First-principles data

HISS predicts that In replacing Al near the interface of an amorphous Al$_{2}$O$_{3}$ layer on amorphous InGa$_{3}$Zn$_{2}$O$_{8}$ (4-coordinated site (all O) in amorphous Al$_{2}$O$_{3}$, 2.3 Å away from interface 2) (remark: one site in one model; a metastable level in HSE06; involves a charge at which the stack's own anions bond to each other; the same calculation in HSE06 missed its lab check) has a (+2/+1) charge transition level above the a-InGa$_{3}$Zn$_{2}$O$_{8}$ VBM of 1.87 eV.